DFT results

compound & space group & case & theory & remark & surface energy per unit area [J/m2] \\
\hline
FeCoNi(1 1 0) surface & I4mm & thickness t = 6.9 Å & PBEsol & - & 2.72 \\
RuNiSi4(1 0 1) surface & P4/mmm & thickness t = 9.5 Å & r²SCAN & doubtful: it includes the strain energy of another functional's geometry & 1.31 \\